{"formula": "C4H6N2S4", "sg": "P-1", "case": "at 1 GPa", "xc": "HSE06+D3", "volume [Å³ per atom]": 12}